Calculations on Ag2ZnGeS2Se2 (Fmm2) with r2SCAN meta-GGA (remark: doubtful) yield a hole effective mass (harmonic mean over directions) of 0.243 m_0.

With SG4, we obtain for ordered ZnGe0.5Si0.5N2 (Pm, No. 6) (remark: doubtful) a hole effective mass (harmonic mean over directions) of 1.144 m_0.

With DFT (PBEsol), we obtain for Sc2CuAgSe4 (Cm) a hole effective mass (harmonic mean over directions) of 0.314 m_0, an arithmetic mean of the Voigt and Reuss shear moduli of 25.91 GPa, an E_VRH of 67.55 GPa, a maximum zone-centre vibrational frequency of the computational cell of 269.0 cm^-1, a ΔE_mix vs. C2/m ScCuSe2 and C2/m ScAgSe2 of 22.64 meV per atom and a Poisson's ratio (Voigt–Reuss–Hill average) of 0.303.

Calculations on As1 Ba3 Cl3 (Pm-3m, No. 221) with r2SCAN meta-GGA yield a hole effective mass (harmonic mean over directions) of 0.371 m_0.